Crystal & Case & Functional & Remark & Log10 of the forward rate per site in s⁻¹, ignoring the reverse reaction (250 °C) \\
\hline
amorphous HfO2 with 6.7 OH per nm² & reaction [CHO2]* + HfCl4 → Cl* + [CHO2]HfCl3* at a full inhibitor layer of HCOOH (bound by HCOOH + OH* → CHO2* + H2O; 6.7 per nm²), 1.19 nm² cell, gas at 10 Pa & transition-state theory on r2SCAN+rVV10 & not checked against measurements; from a constrained structure, not a true saddle; no saddle was found; one patch of a glass that a learned potential made; with estimated vibrations & 4.1 \\